Computed values

ZnIn2Se4 (space group I-4, No. 82) | strained cells' levels (r2SCAN, without spin-orbit coupling) | deformation potential constant E_1 for electrons 2.9 eV
NaGaW2O8 (space group P2/c, No. 13) | strained cells' levels (r2SCAN, without spin-orbit coupling) | deformation potential constant E_1 for electrons 1.0 eV
rock-salt MgSe | strained cells' levels (r2SCAN, without spin-orbit coupling) | deformation potential constant E_1 for electrons 2.6 eV
Cu2GaAlSe4 (space group I-4) | strained cells' levels (r2SCAN, without spin-orbit coupling) | deformation potential constant E_1 for electrons 6.2 eV
Ba3ThSe7 (space group Imm2) | strained cells' levels (r2SCAN, without spin-orbit coupling) | deformation potential constant E_1 for electrons 3.9 eV
BeIn2O4 (space group Pnma, No. 62) | strained cells' levels (r2SCAN, without spin-orbit coupling) | deformation potential constant E_1 for electrons 5.5 eV
MgCd2Te3 (space group Imm2, No. 44), temperature: 600, bands: hse06, carriers: electrons, doping: 19 | strained cells' levels (r2SCAN, without spin-orbit coupling) | deformation potential constant E_1 for electrons 4.5 eV
Zn3Se2S (space group Cc) | strained cells' levels (r2SCAN, without spin-orbit coupling) | deformation potential constant E_1 for electrons 6.5 eV
MgCdO2 (space group R-3m, No. 166) | strained cells' levels (r2SCAN, without spin-orbit coupling) | deformation potential constant E_1 for electrons 4.1 eV
MgBe2Te3 (space group Cmc21), temperature: 900, bands: hse06, carriers: electrons, doping: 19 | strained cells' levels (r2SCAN, without spin-orbit coupling) | deformation potential constant E_1 for electrons 3.1 eV
MgZn3Se4 (space group I-42m, No. 121) | strained cells' levels (r2SCAN, without spin-orbit coupling) | deformation potential constant E_1 for electrons 5.5 eV
CuHg2AlTe4 (space group Pmn21, No. 31) | strained cells' levels (r2SCAN, without spin-orbit coupling) | deformation potential constant E_1 for electrons 6.2 eV
InGeTe3 (space group R-3, No. 148), temperature: 900, bands: hse06, carriers: electrons, doping: 19 | strained cells' levels (r2SCAN, without spin-orbit coupling) | deformation potential constant E_1 for electrons 4.1 eV
TlBiSe2 (space group R-3m, No. 166) | strained cells' levels (r2SCAN, without spin-orbit coupling) | deformation potential constant E_1 for electrons 3.9 eV
CaSnF4 (space group P4/mmm, No. 123) | strained cells' levels (r2SCAN, without spin-orbit coupling) | deformation potential constant E_1 for electrons 3.4 eV
chalcopyrite CuGaS2 | strained cells' levels (r2SCAN, without spin-orbit coupling) | deformation potential constant E_1 for electrons 7.2 eV